Computed values

bare Cu(111), P atom (bonded to 3 Cl, and to Cu of the surface) of intact adsorbed PCl3, coverage 1.14 per nm² / RPBE ΔSCF on r²SCAN+rVV10 geometries (remark: not checked against measurements; at best metastable, as a reacted form is lower) / shift in P 2p3/2 core ionisation energy (binding energy plus adsorbate-free surface work function) relative to phosphorus attached to 3 Cl in PCl3 gas: -2.80 eV
clean (-111) face of HfO2 in the monoclinic phase, P atom (bonded to 3 H, and to Hf of the surface) of intact adsorbed PH3, adsorption density 0.76 nm⁻² / r²SCAN ΔSCF on r²SCAN+rVV10 geometries (remark: not checked against measurements) / P 2p3/2 XPS peak shift in binding energy, referenced to P with 3 bonded H neighbours in PH3 vapour: -0.38 eV / P 2p3/2 BE shift, initial-state part (reference: P bonded to 3 H in gas-phase PH3): 1.17 eV / screening term in ΔEB(P 2p3/2) relative to P bound to 3 H in PH3(g): -1.55 eV
bare NiAl(110), P atom (bonded to 3 H, and to Ni of the surface) of intact adsorbed PH3, coverage 1.08 per nm² / r²SCAN ΔSCF on r²SCAN+rVV10 geometries (remark: not checked against measurements) / shift in P 2p3/2 core ionisation energy (binding energy plus adsorbate-free surface work function) relative to phosphorus attached to 3 H in PH3 gas: -1.28 eV / P 2p3/2 BE shift due to initial-state effects, relative to P with bonds to 3 H in PH3 vapor, with the adsorbate-free surface's WF added: 2.02 eV / screening contribution to the P 2p3/2 binding energy shift with respect to P bound to 3 H in gaseous PH3, with the work function of the adsorbate-free surface added: -3.30 eV
clean (100) surface of silicon with p(2×2) ordering of buckled dimers, P atom (bonded to 3 H, and to Si of the surface) of intact adsorbed PH3, adsorption density 0.85 nm⁻² / r²SCAN ΔSCF on r²SCAN+rVV10 geometries (remark: not checked against measurements) / P 2p3/2 XPS peak shift in binding energy, referenced to P with 3 bonded H neighbours in PH3 vapour: -0.06 eV / P 2p3/2 BE shift, initial-state part (reference: P bonded to 3 H in gas-phase PH3): 2.80 eV / screening term in ΔEB(P 2p3/2) relative to P bound to 3 H in PH3(g): -2.86 eV
a-Al2O3 functionalized with OH at 7.2 groups/nm², P atom (bonded to 3 H, and to Al of the surface) of intact adsorbed PH3, adsorption density 0.90 nm⁻² / PBEsol ΔSCF on r²SCAN+rVV10 geometries (remark: not checked against measurements; one small patch, and a learned potential made the glass; the surface is metastable, as it has a lower form) / P 2p3/2 XPS peak shift in binding energy, referenced to P with 3 bonded H neighbours in PH3 vapour: -0.02 eV
Ru(0001)-p(2×2)-O (θ = 1/4, hcp sites), P atom (bonded to 3 H, and to Ru of the surface) of intact adsorbed PH3, adsorption density 0.99 nm⁻² / r²SCAN ΔSCF on r²SCAN+rVV10 geometries (remark: not checked against measurements; at best metastable, as a reacted form is lower) / shift in P 2p3/2 core ionisation energy (binding energy plus adsorbate-free surface work function) relative to phosphorus attached to 3 H in PH3 gas: -1.33 eV / P 2p3/2 BE shift due to initial-state effects, relative to P with bonds to 3 H in PH3 vapor, with the adsorbate-free surface's WF added: 1.82 eV / screening contribution to the P 2p3/2 binding energy shift with respect to P bound to 3 H in gaseous PH3, with the work function of the adsorbate-free surface added: -3.15 eV
clean AlN(10-10) surface, P atom (bonded to 3 H, and to Al of the surface) of intact adsorbed PH3, adsorption density 1.08 nm⁻² / r²SCAN ΔSCF on r²SCAN+rVV10 geometries (remark: not checked against measurements) / P 2p3/2 XPS peak shift in binding energy, referenced to P with 3 bonded H neighbours in PH3 vapour: -0.31 eV / P 2p3/2 BE shift, initial-state part (reference: P bonded to 3 H in gas-phase PH3): 1.57 eV / screening term in ΔEB(P 2p3/2) relative to P bound to 3 H in PH3(g): -1.88 eV
dehydrated amorphous SiO2 surface exposing strained silicon atoms and bearing 1.4 free OH groups per square nanometer, P atom (bonded to 3 O and C) of intact adsorbed BuPO3H2, adsorption density 0.69 nm⁻² / HSE06 ΔSCF on r²SCAN+rVV10 geometries (remark: not checked against measurements; one small patch, and a learned potential made the glass; the surface is metastable, as it has a lower form; at best metastable, as a reacted form is lower) / core-level P 2p3/2 binding-energy shift (relative to P bonded to 3 O and C in gaseous BuPO3H2): 1.38 eV
clean RuAl(110) surface, P atom (bonded to 2 Ru and 2 Al of the surface) of reacted PCl3 (split into P (on Al and Ru) and 3 × Cl (on Al and Ru)), adsorption density 1.00 nm⁻² / RPBE ΔSCF on r²SCAN+rVV10 geometries (remark: not checked against measurements; other products may be lower) / shift in P 2p3/2 core ionisation energy (binding energy plus adsorbate-free surface work function) relative to phosphorus attached to 3 Cl in PCl3 gas: -6.45 eV
(110) surface of molybdenum with a 2×1 superstructure of oxygen in threefold hollows at half-monolayer coverage, P atom (bonded to 3 H, and to Mo of the surface) of intact adsorbed PH3, adsorption density 0.89 nm⁻² / RPBE ΔSCF on r²SCAN+rVV10 geometries (remark: not checked against measurements) / shift in P 2p3/2 core ionisation energy (binding energy plus adsorbate-free surface work function) relative to phosphorus attached to 3 H in PH3 gas: -1.38 eV
bare C54-TiSi2(001), P atom (in PH2; bonded to 2 H, and to Si and Ti of the surface) of reacted PH3 (split into PH2 (on Si and Ti) and H (on Si and Ti)), coverage 0.64 per nm² / r²SCAN ΔSCF on r²SCAN+rVV10 geometries (remark: not checked against measurements; the thin slab distorts; the surface is metastable, as it has a lower form; other products may be lower) / shift in P 2p3/2 core ionisation energy (binding energy plus adsorbate-free surface work function) relative to phosphorus attached to 3 H in PH3 gas: -3.47 eV / P 2p3/2 BE shift due to initial-state effects, relative to P with bonds to 3 H in PH3 vapor, with the adsorbate-free surface's WF added: 0.28 eV / screening contribution to the P 2p3/2 binding energy shift with respect to P bound to 3 H in gaseous PH3, with the work function of the adsorbate-free surface added: -3.75 eV